First-principles data

Crystal, Symmetry, Case, Theory, Remark, Result
monoclinic hafnium dioxide, -, "substitutional Rh on the Hf site, spin-polarized, total moment 1 μB at charge state -2 and 0 μB at charge state -3, not the lowest-energy structure but a metastable one at charge state -2", r2SCAN, the host also self-traps holes; such energies were too low in their lab check, vertical emission energy if radiative (hole capture at charge -3) 2.45 eV; vertical photoionization energy (hole release from charge -2) 4.19 eV
c-indium sesquioxide, -, "defect pair of a H interstitial defect and a vacant O site, total magnetic moment 0 μB for q = +3 and 1 μB for q = +2", HISS, one charge is never the lowest (negative U); the pair isn't bound at some charges; the host also self-traps holes; such values missed their lab check, vertical emission energy if radiative (hole capture at charge +2) 2.18 eV
wurtzite zinc(II) oxide, -, "substitutional Mn on the Zn site, total magnetic moment 3 μB for q = +2 and 4 μB for q = +1", HSE06, such energies were too low in their lab check, vertical emission energy if radiative (electron capture at charge +2) 1.14 eV; vertical photoionization energy (hole release from charge +2) 1.40 eV
beta-trisilicon tetranitride, -, "substitutional Rh on the Si site, total magnetic moment 0 μB for q = +1 and 1 μB for q = 0", DD-r2SCAN, such values missed their lab check, vertical emission energy if radiative (electron capture at charge +1) 4.67 eV; vertical photoionization energy (electron release from charge 0) 6.15 eV; vertical emission energy if radiative (hole capture at charge 0) 0.81 eV; vertical photoionization energy (hole release from charge +1) 2.28 eV
hexagonal gallium(III) nitride, -, "substitutional As on the N site, total magnetic moment 1 μB for q = +1 and 0 μB for q = 0", DD-r2SCAN, such values missed their lab check, vertical emission energy if radiative (electron capture at charge +1) 2.59 eV; vertical photoionization energy (electron release from charge 0) 3.49 eV; vertical emission energy if radiative (hole capture at charge 0) 0.20 eV; vertical photoionization energy (hole release from charge +1) 1.10 eV
CuAu-type As2GaIn, -, "antisite As on the In sublattice, total magnetic moment 0 μB for q = +2 and 1 μB for q = +1", HSE06, such energies were too low in their lab check, vertical emission energy if radiative (electron capture at charge +2) 0.07 eV; vertical photoionization energy (electron release from charge +1) 0.40 eV; vertical emission energy if radiative (hole capture at charge +1) 0.23 eV; vertical photoionization energy (hole release from charge +2) 0.56 eV
monoclinic zirconium oxide, -, "substitutional Rh on the Zr site, total magnetic moment 1 μB for q = 0 and 0 μB for q = -1", r2SCAN, the host also self-traps holes; such energies were too low in their lab check, vertical emission energy if radiative (hole capture at charge -1) 0.65 eV; vertical photoionization energy (hole release from charge 0) 2.10 eV
c-elemental silicon, -, "substitutional Sc, spin-polarized, total moment 0 μB at charge state +1 and 1 μB at charge state 0, not the lowest-energy structure but a metastable one at charge state +1", DD-r2SCAN, one charge would lose its carrier to a band; such values missed their lab check, vertical emission energy if radiative (electron capture at charge +1) 0.98 eV; vertical photoionization energy (hole release from charge +1) 0.17 eV
alpha-quartz silicon dioxide, P3_221, "vacant Si site, spin-polarized, total moment 1 μB at charge state -1 and 0 μB at charge state -2, not the lowest-energy structure but a metastable one at charge state -1", HSE06, one charge is never the lowest (negative U); such energies were too low in their lab check, vertical emission energy if radiative (electron capture at charge -1) 2.49 eV; vertical photoionization energy (electron release from charge -2) 5.24 eV; vertical emission energy if radiative (hole capture at charge -2) 2.58 eV; vertical photoionization energy (hole release from charge -1) 5.33 eV
α-aluminium oxide, R-3c, "substitutional Pd on the Al site, total magnetic moment 1 μB for q = 0 and 2 μB for q = -1", HSE06, such energies were too low in their lab check, vertical emission energy if radiative (electron capture at charge 0) 3.02 eV; vertical photoionization energy (electron release from charge -1) 5.87 eV; vertical emission energy if radiative (hole capture at charge -1) 2.24 eV; vertical photoionization energy (hole release from charge 0) 5.10 eV
A-lanthanum(III) oxide, -, "substitutional Mn on the La site, spin-polarized, total moment 3 μB at charge state +1 and 4 μB at charge state 0, not the lowest-energy structure but a metastable one at charge state 0", DD-r2SCAN, one charge is never the lowest (negative U); such values missed their lab check, vertical emission energy if radiative (electron capture at charge +1) 2.35 eV; vertical photoionization energy (electron release from charge 0) 5.53 eV
4H-carborundum, -, "Ti interstitial defect, total magnetic moment 3 μB for q = +1 and 2 μB for q = 0", HSE06, the spin is unsure; such energies were too low in their lab check, vertical emission energy if radiative (electron capture at charge +1) 0.09 eV; vertical photoionization energy (electron release from charge 0) 0.62 eV; vertical emission energy if radiative (hole capture at charge 0) 2.52 eV; vertical photoionization energy (hole release from charge +1) 3.05 eV
rutile (titania), -, "substitutional Ag on the Ti site, total magnetic moment 0 μB for q = +1 and 1 μB for q = 0", r2SCAN, the same atoms are lower as another defect; depends on the cell's size; such energies were too low in their lab check, vertical emission energy if radiative (electron capture at charge +1) 1.25 eV
cubic diamond (carbon), -, "substitutional Fe, total magnetic moment 1 μB for q = +1 and 0 μB for q = 0", r2SCAN, one charge would lose its carrier to a band; such energies were too low in their lab check, vertical emission energy if radiative (electron capture at charge +1) 4.34 eV
zinc-blende GeSi, -, "substitutional Se on the Si site, ordered alloy, total magnetic moment 1 μB for q = +1 and 0 μB for q = 0", HSE06, such energies were too low in their lab check, vertical emission energy if radiative (electron capture at charge +1) 0.27 eV; vertical photoionization energy (electron release from charge 0) 0.32 eV; vertical emission energy if radiative (hole capture at charge 0) 0.77 eV; vertical photoionization energy (hole release from charge +1) 0.82 eV
monoclinic gallia, -, "substitutional Hg on the Ga site, at the Ga site with 6 O neighbors (average distance 2.00 Å), spin moment 1 μB in the 0 charge state and 0 μB in the -1 charge state", HSE06, such energies were too low in their lab check, vertical emission energy if radiative (electron capture at charge 0) 1.53 eV; vertical photoionization energy (electron release from charge -1) 3.50 eV
hafnium zirconate (HfZrO4), Pc, "substitutional Co on the Hf site, spin-polarized, total moment 4 μB at charge state +1 and 5 μB at charge state 0, not the lowest-energy structure but a metastable one at charge state +1", HSE06, the same atoms are lower as another defect; may be a broken-symmetry spin state; such energies were too low in their lab check, vertical emission energy if radiative (electron capture at charge +1) 4.00 eV